Computed values

At the r²SCAN+rVV10 level, CdSn2Cl6 in #12 shows a hole DOS effective mass of 3.8 mₑ, a VB effective density of states at 300 K of 1.8e+20 cm⁻³ and a splitting of the top two valence bands of 0.14 eV.
At the r²SCAN+rVV10 level, AgS2 in #12 shows a hole DOS effective mass of 2.7 mₑ, a VB effective density of states at 300 K of 1.1e+20 cm⁻³ and a splitting of the top two valence bands of 0.01 eV.
At the r²SCAN+rVV10 level, claudetite II (As2O3) in P21/c shows a hole DOS effective mass of 1.7 mₑ, a VB effective density of states at 300 K of 5.7e+19 cm⁻³ and a splitting of the top two valence bands of 0.26 eV.
At the r²SCAN+rVV10 level, AgZnBr3 in #12 shows a hole DOS effective mass of 4.6 mₑ, a VB effective density of states at 300 K of 2.5e+20 cm⁻³ and a splitting of the top two valence bands of 0.00 eV.
According to r²SCAN+rVV10, C15H12Ag2N4O6S in P-1 has a hole DOS effective mass of 9.4 mₑ, a VB effective density of states at 300 K of 7.3e+20 cm⁻³ and a splitting of the top two valence bands of 0.09 eV.
According to r²SCAN+rVV10, C8H8CdN4S2 in C2/c has a hole DOS effective mass of 4.3 mₑ, a VB effective density of states at 300 K of 2.3e+20 cm⁻³ and a splitting of the top two valence bands of 0.10 eV.
According to r²SCAN+U+rVV10, nickel trifluoride (NiF3) in #12 has a hole DOS effective mass of 16 mₑ, a VB effective density of states at 300 K of 1.7e+21 cm⁻³ and a VB1–VB2 splitting in the spin channel of the VBM of 0.00 eV.
According to r²SCAN+rVV10, LiScGeSe3 in #11 has a hole DOS effective mass of 2.4 mₑ, a VB effective density of states at 300 K of 9.3e+19 cm⁻³ and a splitting of the top two valence bands of 0.50 eV.
According to r²SCAN+rVV10, aluminum oxychloride (AlOCl) in #59 has a hole DOS effective mass of 4.6 mₑ, a VB effective density of states at 300 K of 2.5e+20 cm⁻³ and a splitting of the top two valence bands of 0.00 eV.
At the r²SCAN+rVV10 level, CeSc2I6 in C2/m shows a hole DOS effective mass of 8.7 mₑ, a VB effective density of states at 300 K of 6.5e+20 cm⁻³ and a VB1–VB2 splitting in the spin channel of the VBM of 0.01 eV.
At the r²SCAN+rVV10 level, Pr(HSeO3)(SeO3) in Pca21 shows a hole DOS effective mass of 5.6 mₑ, a VB effective density of states at 300 K of 3.3e+20 cm⁻³ and a splitting of the top two valence bands of 0.00 eV.
At the r²SCAN+rVV10 level, K2(NH3)H2 in #8 shows a hole DOS effective mass of 4.2 mₑ, a VB effective density of states at 300 K of 2.2e+20 cm⁻³ and a splitting of the top two valence bands of 0.18 eV.
At the r²SCAN+rVV10 level, Hg2CdGeF6 in #12 shows a hole DOS effective mass of 6.4 mₑ, a VB effective density of states at 300 K of 4.1e+20 cm⁻³ and a splitting of the top two valence bands of 0.75 eV.
At the r²SCAN+rVV10 level, PtGeO4 in C2/m shows a hole DOS effective mass of 5.0 mₑ, a VB effective density of states at 300 K of 2.8e+20 cm⁻³ and a splitting of the top two valence bands of 0.43 eV.
According to r²SCAN+rVV10, lead titanate (PbTiO3) in #12 has a hole DOS effective mass of 8.8 mₑ, a VB effective density of states at 300 K of 6.5e+20 cm⁻³ and a splitting of the top two valence bands of 0.31 eV.
At the r²SCAN+rVV10 level, NaAuBr4·2H2O in #62 shows a hole DOS effective mass of 7.8 mₑ, a VB effective density of states at 300 K of 5.4e+20 cm⁻³ and a splitting of the top two valence bands of 0.00 eV.
At the r²SCAN+rVV10 level, NpCl2F2 in #2 shows a hole DOS effective mass of 7.6 mₑ, a VB effective density of states at 300 K of 5.2e+20 cm⁻³ and a VB1–VB2 splitting in the spin channel of the VBM of 0.08 eV.
According to r²SCAN+rVV10, Sn2Te5 in #12 has a hole DOS effective mass of 0.24 mₑ, a VB effective density of states at 300 K of 2.9e+18 cm⁻³ and a splitting of the top two valence bands of 0.67 eV.
At the r²SCAN+U+rVV10 level, Mn2Sb3O6Cl in #13 shows a hole DOS effective mass of 4.1 mₑ, a VB effective density of states at 300 K of 2.1e+20 cm⁻³ and a VB1–VB2 splitting in the spin channel of the VBM of 0.04 eV.
According to r²SCAN+rVV10, lutetium bromide (LuBr3) in #12 has a hole DOS effective mass of 2.9 mₑ, a VB effective density of states at 300 K of 1.2e+20 cm⁻³ and a splitting of the top two valence bands of 0.06 eV.
At the r²SCAN+rVV10 level, CdSn2S2Br2 in #12 shows a hole DOS effective mass of 3.9 mₑ, a VB effective density of states at 300 K of 1.9e+20 cm⁻³ and a splitting of the top two valence bands of 0.44 eV.
At the r²SCAN+rVV10 level, KH2SeI in #51 shows a hole DOS effective mass of 2.6 mₑ, a VB effective density of states at 300 K of 1e+20 cm⁻³ and a splitting of the top two valence bands of 0.00 eV.
At the r²SCAN+rVV10 level, PtOF2 in #29 shows a hole DOS effective mass of 11 mₑ, a VB effective density of states at 300 K of 9.7e+20 cm⁻³ and a splitting of the top two valence bands of 0.04 eV.
At the r²SCAN+rVV10 level, YICl2 in #12 shows a hole DOS effective mass of 11 mₑ, a VB effective density of states at 300 K of 9.6e+20 cm⁻³ and a splitting of the top two valence bands of 0.02 eV.